DFT results

pristine monoclinic ZrO2(-111), surface Zr atom (bonded to 5 O, and to O of the adsorbate; 1.1 Å below the adsorbate-free surface's top heavy atom) beside intact adsorbed EtCOOH, at a coverage of 0.75/nm²; r2SCAN+rVV10 (remark: at best metastable, as a reacted form is lower; a bond of the surface opens); shortest Zr–O bond length: 2.06 Å; longest Zr–O bond: 2.25 Å; Zr(surface)-O(adsorbate) bond distance: 2.05 Å